Calculated properties

formula; symmetry; system; method; remark; net spin on the atom (in its Voronoi cell) [electrons]
4H-SiC; P63mc, no. 186; Mg–H defect pair (Mg_{Si}–H_{i}), 4H polytype, charge +1, spin 1, on the quasi-cubic site of Si, about Cs symmetry, nucleus: Si with 4 C at 1.85 to 1.90 Å, 3.74 Å from the atom with the most spin; DD-PBE0 on HSE06 geometries; -; 0.000
m-HfO2; -; Cu interstitial, charge 0, spin 1/2, about C1 symmetry, nucleus: Hf with 7 O at 2.08 to 2.30 Å and 1 Cu at 2.57 Å, 2.57 Å from the atom with the most spin; PBEsol on HSE06 geometries; this charge is never the stable one; 0.134
low quartz (SiO2); -; C interstitial, charge +1, spin 1/2, about C1 symmetry, nucleus: Si with 3 O at 1.58 to 1.59 Å and 1 C at 2.00 Å, 2.64 Å from the atom with the most spin; r2SCAN on HSE06 geometries; a lower, rearranged state exists; 0.096
diamond cubic Si; Fd-3m, no. 227; Mn interstitial, charge 0, spin 3/2, about C3v symmetry, nucleus: Si with 4 Si at 2.34 to 2.40 Å and 1 Mn at 2.78 Å, 2.78 Å from the atom with the most spin, mean of 3 alike; DD-PBE0 on HSE06 geometries; -; -0.028